Calculated properties

MgZrAuAg (F-43m) was studied in r2SCAN, where its lattice parameter along the a axis equals 6.695 Å.
Ga_Co (next to 9 Co and 3 Pd) in Pd2Co4Fe2Mn (P3m1, trigonal) (6.25% Ga) was studied in PBEsol (remark: doubtful), where its lattice parameter along the a axis equals 2.575 Å, its c lattice constant equals 18.50 Å, its average distance from the dopant site to its 12 nearest neighbors equals 2.574 Å and its ΔV/V (per-atom volumes) equals 1.473 %.
Ge_As (8-fold site) in Mg4CsAs3 (P4/mmm, tetragonal) (1 in 12) was studied in r2SCAN, where its lattice parameter along the a axis equals 4.472 Å, its c lattice constant equals 10.80 Å, its average distance from the dopant site to its 8 nearest neighbors equals 2.768 Å and its ΔV/V (per-atom volumes) equals -0.067 %.
Within r2SCAN, Zn4MgCa2Ge3 (P-4m2, tetragonal) is found to have a lattice parameter along the a axis of 4.166 Å and a c lattice constant of 11.10 Å.
Within r2SCAN, W2VCN2 (P-6m2, hexagonal) is found to have a lattice parameter along the a axis of 2.856 Å, a c lattice constant of 8.278 Å, a density of 13.03 g/cc, a mean nearest-neighbor separation of 2.141 Å and a shortest interatomic distance of 2.117 Å.
ordered Ga0.6Al0.4As0.8Sb0.2 (Cm, monoclinic) was studied in HSE06, where its lattice parameter along the a axis equals 13.54 Å, its unit cell dimension b equals 4.084 Å, its c lattice constant equals 10.01 Å, its density equals 4.718 g/cc, its mean nearest-neighbor separation equals 2.477 Å and its conventional unit cell angle β equals 119.5 degrees.
Within r2SCAN, O_N (next to 3 Ca, 2 Hf and 1 Ta) in TaHfCa2N4 (P2/m, monoclinic) (1 in 16) is found to have a lattice parameter along the a axis of 5.587 Å, a unit cell dimension b of 3.213 Å, a c lattice constant of 5.852 Å, an average distance from the dopant site to its 6 nearest neighbors of 2.369 Å and a ΔV/V (per-atom volumes) of -0.067 %.
Within HSE06, Mg2AsPO7 (Cm, monoclinic) is found to have a lattice parameter along the a axis of 6.480 Å, a unit cell dimension b of 8.414 Å and a c lattice constant of 4.667 Å.
Within r2SCAN, ordered Hf1.5Zr1.5C2N (P-3m1, trigonal) is found to have a lattice parameter along the a axis of 3.281 Å and a c lattice constant of 16.08 Å.
As_Ge in Pd3BaGe (Imma, orthorhombic) (1 in 6) was studied in r2SCAN, where its lattice parameter along the a axis equals 5.785 Å, its unit cell dimension b equals 9.420 Å, its c lattice constant equals 8.006 Å, its average distance from the dopant site to its 6 nearest neighbors equals 2.504 Å and its ΔV/V (per-atom volumes) equals 0.105 %.
Within PBEsol, Zr_V in zircon-type VGdO4 (16.7% Zr) is found to have a lattice parameter along the a axis of 7.202 Å, a c lattice constant of 6.401 Å, an average distance from the dopant site to its 4 nearest neighbors of 1.931 Å and a ΔV/V (per-atom volumes) of 2.145 %.
Zr_Gd in cubic NiGdSb (1 in 8) was studied in PBEsol, where its lattice parameter along the a axis equals 6.277 Å, its average distance from the dopant site to its 4 nearest neighbors equals 2.599 Å and its ΔV/V (per-atom volumes) equals -1.532 %.